1. NbPtB (#63): r2SCAN+D3(BJ) density of states within about 0.4 eV of the Fermi level 0.374 states/eV per atom